crystal & symmetry & theory & remark & mixing enthalpy with respect to I4/mmm Ni2AuZn and I4/mmm Ni2InZn [meV/atom] \\
\hline
Ni-In-Au-Zn compound Ni8InAu3Zn4 & Immm, no. 71 & PET-OMat-S (machine-learned potential) & doubtful: the cell and its end members may not have kept one structure & -8.086 \\